crystal  symmetry  case  functional  result
Ti₂Ni₃  C2/m  in the Ti₂Pt₃ lattice  r2SCAN meta-GGA  lowest zone-center optical phonon frequency (negative if imaginary) 60.65 1/cm
InGaScP₃  P6₃mc  -  HSE12  calculated E_g 1.9 eV
Mg₄Ag₃Ga  P4/mmm  -  rev-vdW-DF2  electronic density of states near the Fermi level (within about 0.2 eV) 0.252 states/eV per atom
Si₄C₃Ge  P-43m  under biaxial strain of +1% in the (001) plane, other dimensions fixed  r2SCAN meta-GGA  electronic density of states near the Fermi level (within about 0.2 eV) 0.102 states/eV per atom; elastic strain energy 2.958 meV atom⁻¹; average of the two in-plane principal stresses (tension taken as positive) 3.793 GPa